Calculated properties

## H_i defect in amorphous In-Ga-Zn oxide, cation ratio In:Ga:Zn = 1:1:4, structure 1, 156 atoms per cell
DD-PBE0 + transition-state theory with r2SCAN prefactors results
remark: a learned potential made the glass; the activation energy is too high, to judge by measurements
base-10 logarithm of the defect diffusivity in cm²/s at 100 °C in the +1 charge state: -16.2
base-10 logarithm of the defect diffusivity in cm²/s at 200 °C in the +1 charge state: -13.0
base-10 logarithm of the defect diffusivity in cm²/s at 300 °C in the +1 charge state: -11.0
base-10 logarithm of the defect diffusivity in cm²/s at 400 °C in the +1 charge state: -9.5

## low-density a-InGaZnO4 (ρ = 4.75 g/cm³), Zn atom (bonded to 4 O; 2.45 Å from the defect) at an O vacancy holding one H (charge -1; as H on metal; the missing O was bonded to 2 In and 1 Zn; nearest metals In at 2.1 Å, In at 2.1 Å, Zn at 2.2 Å, Zn at 2.7 Å and Zn at 3.6 Å)
HSE06 on r2SCAN geometries results
remark: such values missed their lab check; a learned potential made the glass; metals trap two of the electrons, and in HSE06 such forms are almost never as stable as charge +1
⁶⁷Zn NMR quadrupolar coupling parameter C_Q: 30.4 MHz

## Ti adatom on freestanding perfect graphene, biaxially stretched by 6%
rev-vdW-DF2 on r2SCAN+rVV10 geometries results
remark: the same calculation in r2SCAN+rVV10 missed its lab check
E_bind at the most favourable binding site, free-atom reference, positive when bound: 2.46 eV
transition-state energy relative to the isolated atom, for passage through the sheet: 1.86 eV

## aqueous reaction Si(NH2)2F-NH2 + F⁻ (Si–N cleavage, SiN_x cluster model), 3 extra explicit H2O, [etchant] = 1 M, associative pathway
r2SCAN-D4/SMD//B3LYP-D4 results
remark: this method missed its lab check; ωB97M-V's Si-N barriers are far below those from measured etch rates
Gibbs free energy barrier at 25 °C (largest rise from the reactants or any preceding minimum): 82.7 kJ mol⁻¹
log10 of the pseudo-first-order Eyring rate constant per bond in s⁻¹ at 25 °C and 1 mol/L etchant: -1.7

## dissociation of aqueous NH4⁺ into H⁺ and NH3
r2SCAN-D4/SMD//B3LYP-D4 with no outer waters and a literature proton hydration energy results
remark: the same calculation in ωB97M-V/SMD missed its lab check; the method's mean absolute error on like measurements is 3.4 log units
ionisation constant pKa at 25 °C: 8.3

## cuprite (copper(I) oxide), oxygen divacancy, charge 0, atom: O with 4 Cu at 1.86 to 1.96 Å, 3.4 Å from the defect
r2SCAN ΔSCF results
remark: such values missed their lab check
O 1s BE shift vs. pristine crystal: -0.37 eV
initial-state contribution to the O 1s core-level shift relative to the perfect crystal: -0.20 eV
core-hole screening component of the oxygen 1s XPS chemical shift vs. the defect-free crystal: -0.17 eV

## Br adsorbed on clean Au(100), coverage 17.8 nm⁻², reaction HBr(g) → Br(surface) + 1/2 H2(g), surface area of 1.34 nm² per cell
RPBE//r2SCAN+rVV10 results
remark: r2SCAN+rVV10 missed its lab check; a rebuilt layer, which a real surface needn't reach
mean ΔE_rxn from zero up to this coverage: 0.27 eV

## gas-phase dissociative ionization e⁻ + SnMe2F2 → SnMe2F⁺ + F + 2 e⁻
B2GP-PLYP-D3(BJ)//ωB97X-D3(BJ) results
remark: not checked against measurements
thermochemical threshold Eth(0 K): 12.21 eV

## polar o-ZrO2 with 12.5% of the cations replaced by B and 3.12% of the O sites left vacant as compensation, zero pressure, one Zr28B4O62 SQS
HSE06 on r2SCAN+rVV10 geometries results
remark: not checked against measurements; the polar phase is strongly distorted
calculated bandgap energy (counting any defect levels): 5.23 eV

## isolated slab with 6 metal-atom layers built from bulk P21/c HfO2 in the (-111) orientation, clean surfaces, 2 Al substituting for Hf and 1 O vacancy per 44 Å² cell, dopants in the subsurface (second) cation layer
r2SCAN+rVV10 results
remark: this method missed its lab check
ΔE_seg vs. mid-slab site (< 0 if segregation is favored): -0.400 eV per Al

## single gas-phase pair of neutral Mo and Re atoms, collision: head-on, energy: CM frame, electronic state: lowest found
scalar-relativistic LDA results
remark: not checked against measurements
distance of closest approach at 300 eV: 0.938 Å
distance of closest approach at 1000 eV: 0.713 Å
distance of closest approach at 3000 eV: 0.525 Å

## rutile-based superlattice of TiO2 and SiO2 layered parallel to the (100) plane, 2 and 2 cation planes in turn, stress-free, space group Pmn21
r2SCAN+rVV10 results
remark: not checked against measurements
ECoN(Si): 6
greatest distance of any Si atom from its ideal site: 0.10 Å
greatest distance of any O atom from its ideal site: 0.19 Å

## α-quartz SiO2 (P3221), B on Si's site next to Sn on Si's site, charge 0, spin 1/2, about C1 symmetry, nucleus: Sn with 4 O at 1.90 to 1.97 Å, part of the defect, 1.97 Å from the atom with the most spin
DD-PBE0 on HSE06 geometries results
site spin magnetisation (Voronoi-cell integration): -0.003 electrons

## gas-phase reaction HfCl4 + HOSiH2OSiH2OH → Hf(OSiH2OSiH2OH)Cl3 + HCl, second reactant: a molecular model of a pair of neighbouring silanols; surface modeled: silica
ωB97X-D3(BJ) results
remark: another of the model's groups binds in the highest saddle, which may lie too low
entropy of the singlet transition state relative to the separated reactants at 298 K and 1 bar: -203.3 J/(mol K)
ZPE(TS) − ΣZPE(isolated reactants) for the singlet path: -5.2 kJ mol⁻¹

## pristine Cu(111), reaction MoF6 → MoF5* + F*, A = 0.88 nm² per cell
optB88-vdW//r2SCAN+rVV10 results
remark: not checked against measurements
reaction energy from the separated reactants to the adsorbed products: 0.05 eV

## Ge–F bond-breaking reaction of Ge(OH)3-F with H3PO4 in water, 3 extra explicit H2O, [etchant] = 1 M, associative pathway
LC-ωPBE-D3(BJ)/SMD//B3LYP-D4 results
remark: this method missed its lab check
Gibbs free energy barrier at 25 °C (largest rise from the reactants or any preceding minimum): 38.4 kJ mol⁻¹
log10 of the pseudo-first-order Eyring rate constant per bond in s⁻¹ at 25 °C and 1 mol/L etchant: 6.1

## amorphous In-Ga-Zn oxide (In:Ga:Zn = 3:1:1), O atom (bonded to 4 In at 2.14 to 2.20 Å), defect-free, quenched sample 1
HSE06 on r2SCAN geometries results
remark: such values missed their lab check; a learned potential made the glass
NQCC C_Q for ¹⁷O: -2.46 MHz

## amorphous AlN, reaction Al-N + HCl → Al-Cl + H-N of one molecule with one Al-N bond, at one 1.86 Å bond picked for a low transition state and for a low product, with the attacked Al bonded to 4 N, and the leaving N to 4 Al at angles of 86°, 107° and 162° to the bond
rev-vdW-DF2 on r2SCAN+rVV10 geometries results
remark: the same calculation in r2SCAN+rVV10 missed its lab check on reaction energies; a learned potential made the glass; other bonds change too; the search is unsure in glasses with a metal; the molecule falls apart with no barrier; the attacked bond doesn't fully break
net reaction energy E_rxn (reference: molecule in vacuum and empty glass matrix, negative values favorable): -0.61 eV

## amorphous Al2O3 surface bearing 7.2 OH groups per nm², reaction HfCp(OMe)3 → Hf(C5H5)(OMe)2* + OMe* (HfCp(OMe)3 = (cyclopentadienyl)trimethoxohafnium), A = 1.11 nm² per cell
r2SCAN+rVV10 results
remark: one patch of a glass that a learned potential made; the slab has a lower form
length of the new Hf-O bond in the product: 2.38 Å
length of the new O-Al bond in the product: 1.76 Å

## bare Ru(0001) surface, surface Ru atom (bonded to 9 Ru, and to Ga of the adsorbate; level with the adsorbate-free surface's top heavy atom; one of 3 alike) beside the adsorbed product of the step GaMe3 → GaMe2* + Me*, at a coverage of 0.99/nm²
RPBE ΔSCF on r2SCAN+rVV10 geometries results
remark: its lab check passed, but had no case like this; the product may have lower forms
Ru 3d5/2 BE (vs. EF, one-point calibration to experiment): 279.66 eV
Ru 3d5/2 binding energy shift relative to the substrate peak: -0.33 eV

## F diffusion along the Σ5(310)[001] symmetric tilt GB in bcc Mo
r2SCAN results
remark: this method missed its lab check
interstitial F migration energy along [001]: 0.74 eV
interstitial F migration energy along [1-30]: 0.83 eV

## fluorine incorporated in place of oxygen in an amorphous In-Ga-O network (In-to-Ga ratio of 1 to 5), O site originally coordinated by three Ga atoms at 1.85, 1.90 and 1.91 Å
DD-PBE0 results
remark: a learned potential made the glass; not checked against measurements; one site in one model
reaction energy for filling the oxygen vacancy with ½F2 (charge state 0 → +1, Fermi level at the CBM, negative if favorable): -3.28 eV
reaction energy for filling the oxygen vacancy with ½F2 (charge state +2 → +1, Fermi level at the CBM, negative if favorable): -4.82 eV

## dissociation of gas-phase SnCl2(AsH3)⁺ into SnCl(AsH3)⁺ and Cl
ωB97M-V//ωB97X-D3(BJ) results
remark: not checked against measurements
D(0 K): 1.65 eV

## wurtzite AlN with oxygen substituted on 6.25% of anion sites and a compensating cation-vacancy concentration of 2.08% of cation sites, +2% biaxially strained (0001) film, modeled with a cell of Al47N45O3
r2SCAN+rVV10 results
remark: this method missed its lab check
basal-plane high-frequency permittivity ε∞,11, 3 ∥ c: 4.14
electronic dielectric constant along [0001]: 4.28